DFT results

[r²SCAN] Sn₂Ta₂Se₇S, free-standing 2D crystal: mean nearest-neighbor separation = 2.581 Å, separation of the outermost nuclei along the surface normal = 3.125 Å, lattice constant a = 7.323 Å, unit-cell parameter b = 13.52 Å, S–neighbour distance averaged over the 3 closest atoms = 2.558 Å, Se–neighbour distance averaged over the 3 closest atoms = 2.681 Å
[r²SCAN] NiPtSi₂(010) surface (space group Pmc2₁), 5.9 Å thick: surface energy per unit area = 2.2 J/m²
[PBE+D3(BJ)] MoNbSe₄ (space group P3̄m1), Ta incorporated on the Nb sublattice, x_Ta = 25%: lattice constant a = 3.350 Å, average bond length at the dopant site (6 nearest neighbors) = 2.581 Å, volumetric strain based on volume per atom = 0.018 %
[PET-OMat-S (machine-learned potential)] PdNi₃Pt₄Si₈ (space group Pm): enthalpy of formation = -0.6 eV per atom
[r²SCAN] Ca₃S₂Se(112̄0) surface (space group P6̄m2), 4.0 Å thick: surface energy per unit area = 0.7 J/m²
[r²SCAN] dolomite MgCaC₂O₆, neutral missing Mg atom, 40-atom cell, chemical potentials of the pure elements (remark: doubtful: it includes the strain energy of another functional's geometry): defect formation enthalpy ΔHf = 10.3 eV
[GGA-PBEsol] MgO(110) surface (space group Fm3̄m), 16.5 Å thick: calculated energy band gap = 2.1 eV; vs experiment: bulk MgO (Fm-3m): band gap = 7.67 eV (ground-state structure, not zinc-blende; at Γ)
[r²SCAN] Nb₃Ta₂C₅ (space group R3̄m), W incorporated on the Ta sublattice, on 1 of 8 sublattice sites: substitution energy E_sub = 1.9 eV
[PBE+D3(BJ)] Zn2PI (space group R3m), sheet, 3 layers: cleaving energy = 0.3 J/m²
[AM05] Li₂GeSe₂S (space group Cc) (remark: doubtful): electron band mass = 0.47 m₀
[PBE+D3(BJ)] ZrW₂TaSe₈ (space group Pmm2): volume = 21 Å³/atom
[GGA-PBEsol] FeLiP(100) surface (space group P4/nmm), 3.7 Å thick: vacuum work function = 4.1 eV
[MACE-MPA-0 (machine-learned potential)] InAl2P2As (space group P3m1): volume = 23 Å³/atom
[PET-OMat-S (machine-learned potential)] Pb2TeSe (space group Pmc21), (110) surface, 6.4 Å film: surface energy per unit area = 0.1 J/m²
[PBE+D3(BJ)] beta-GaS, free-standing 2D crystal, number of layers: 4: cleaving energy = 0.3 J/m²
[GGA-PBE] Pt₂Sr (space group Fd3̄m), Ba incorporated on the Sr sublattice, on 1 of 8 sublattice sites: lattice constant a = 7.899 Å, average bond length at the dopant site (16 nearest neighbors) = 3.338 Å, volumetric strain based on volume per atom = 0.788 %
[GGA-PBEsol] Al₂GaInN₄ (space group Pm): lattice constant a = 5.253 Å, unit-cell parameter b = 3.219 Å, cell length c = 5.616 Å
[GGA-PBEsol] CuNi₂Co₂ (space group R3̄m): total magnetic moment per atom = 0.9 Bohr magnetons per atom
[PET-OMAD-S (machine-learned potential)] Al₂CS (space group R3̄m): volume = 12 Å³/atom
[PBEsol0] InScO₃ (space group P6₃/mmc), Cd incorporated on the In sublattice, on 1 of 6 sublattice sites: calculated E_LUMO − E_HOMO = 0.000 eV, total spin moment ms of the cell = 1 μB, largest on-site spin moment = 0.129 μB
[HSE] Al₈AsP₃Sb₄ (space group I4̄m2): calculated energy band gap = 1.3 eV
[GGA-PBEsol] hexagonal Gd₂O₃ (space group P3̄m1): calculated energy band gap = 3.0 eV; vs experiment: Gd2O3 (Ia-3): band gap = 5.6 eV
[PBE0@PBE] AlYO₃(112̄0) surface (space group R3̄c), 10.6 Å thick: valence band maximum below the vacuum level = 8.1 eV
[GGA-PBE] TiHfN(100) surface (space group Pmn2₁), 6.3 Å thick: vacuum work function = 3.3 eV